Be4RuCo3 (Fmm2) by r2SCAN -> atomic volume 9 A^3/atom
Nd3Mg (Pm-3m) by PBE -> atomic volume 32 A^3/atom
Rh3CoS8 (R-3) by r2SCAN -> atomic volume 15 A^3/atom
Mn4NaHO4 (I-4) by r2SCAN -> atomic volume 13 A^3/atom
Cu3RuLi3 (P-3) by r2SCAN -> atomic volume 15 A^3/atom
V2TiO7 (P21/m) by r2SCAN+rVV10 -> atomic volume 14 A^3/atom
BaLuO2Cl (Cmcm) by r2SCAN -> atomic volume 20 A^3/atom
VTiHf (Imma) by r2SCAN -> atomic volume 18 A^3/atom